First-principles data

Task: estimate the GGA-PBEsol result for Ca3ZnAl3In2 (space group P-62m, hexagonal) (remark: without LO-TO splitting).
Answer: highest zone-center phonon 251 cm⁻¹

Task: estimate the MACE-MPA-0 (machine-learned potential) result for PdNiAs (space group P-62m, hexagonal).
Answer: formation energy -0.32 eV per atom

Q: What does GGA-PBEsol give for NbZr4Zn3 (space group P4/mmm, tetragonal)?
A: The volume is 18.4 Å³ per atom.

Q: What does GGA-PBEsol give for CaAl2Ge2O8 (space group P-3, trigonal)?
A: The elastic constant C33 is 147.8 GPa, the elastic constant C44 is 29.88 GPa, the Poisson's ratio (Hill average) is 0.322, the longitudinal speed of sound in a polycrystal is 6.576 km/s, the transverse speed of sound in a polycrystal is 3.367 km/s and the elastic Debye temperature is 469.4 K.